Computed values

Compound; Symmetry; Case; Theory; Remark; Result
monoclinic HfO2; P21/c; F on O's site next to interstitial H, on the O site with 3 Hf neighbours at a mean 2.08 Å, net spin 1 μB at charge -1 and 0 μB at charge -2, in a metastable form at charge -2; HISS; "one charge is never the lowest (negative U); from an extrapolated curve; such barriers missed their lab check, and real ones can be far lower"; Eb (Marcus), electron capture, q = -1 0.19 eV
β-N₄Si₃; -; Sb substituting for Si, total magnetization (μB): 1 for q = 0, 0 for q = -1, metastable minimum for q = 0; DD-r2SCAN; "it has rearranged away from the named sites; one charge is never the lowest (negative U); such barriers missed their lab check, and real ones can be far lower"; Marcus barrier for valence-band hole capture by the -1 charge state 0.47 eV
4H-CSi; P6₃mc, hexagonal; Mg substituting for Si complexed with a C vacancy, at the h site of C and the k site of Si, spin moment 0 μB in charge state 0 and 1 μB in charge state -1; r2SCAN; such barriers missed their lab check, and real ones can be far lower; "Eb (Marcus), electron capture, q = 0 0.07 eV; classical barrier to hole trapping by the defect in charge state -1, from configuration-coordinate curves 1.56 eV; Marcus barrier for valence-band hole capture by the -1 charge state 1.18 eV"
Si; -; substitutional Au atom complexed with F in an interstitial position, total spin moment of 0 μB in the +2 charge state and 1 μB in the +1 charge state; HSE06; "it has rearranged away from the named sites; such barriers missed their lab check, and real ones can be far lower"; "Eb (Marcus), electron capture, q = +2 1.91 eV; classical barrier to hole trapping by the defect in charge state +1, from configuration-coordinate curves 0.00 eV; Marcus barrier for valence-band hole capture by the +1 charge state 0.00 eV"
α-quartz O₂Si; -; P substituting for O, total magnetization (μB): 1 for q = +2, 2 for q = +1, metastable minimum for q = +2; HISS; "it has rearranged away from the named sites; the spin is unsure; one vibration describes it poorly; such barriers missed their lab check, and real ones can be far lower"; "Eb (Marcus), electron capture, q = +2 1.31 eV; classical barrier to hole trapping by the defect in charge state +1, from configuration-coordinate curves 0.05 eV; Marcus barrier for valence-band hole capture by the +1 charge state 0.03 eV"
beta-Ga₂O₃; -; Mg substituting for Ga, 6-coordinate Ga site, mean Ga–O bond length 2.00 Å, spin-only moments 2 μB (charge +1) and 1 μB (charge 0), charge 0 in a higher-lying local minimum; HSE06; "the carrier changes its orbital on the way; from an extrapolated curve; such barriers missed their lab check, and real ones can be far lower"; Eb (Marcus), electron capture, q = +1 1.68 eV
GaInO₄Zn; P2/m, monoclinic; N in an interstitial position, ordered cation arrangement, net magnetization 1 μB (q = +2), 2 μB (q = +1), local-minimum rather than ground-state structure for q = +2; HISS; "one charge is never the lowest (negative U); the carrier changes its orbital on the way; such barriers missed their lab check, and real ones can be far lower"; Marcus barrier for valence-band hole capture by the +1 charge state 0.08 eV
GaN; -; Cd substituting for Ga complexed with a N vacancy, total spin moment of 0 μB in the +2 charge state and 1 μB in the +1 charge state; DD-r2SCAN; "one charge is never the lowest (negative U); such barriers missed their lab check, and real ones can be far lower"; "Eb (Marcus), electron capture, q = +2 1.07 eV; classical barrier to hole trapping by the defect in charge state +1, from configuration-coordinate curves 0.00 eV; Marcus barrier for valence-band hole capture by the +1 charge state 0.00 eV"